DFT results

PBE run on BaSrHfPbO6 (F-43m) finished: calculated minimum vertical band gap = 2.610 eV
PBEsol run on HfTiNb2Si8 (Imm2) finished: N(E) within ~0.4 eV of EF = 0.407 states/eV per atom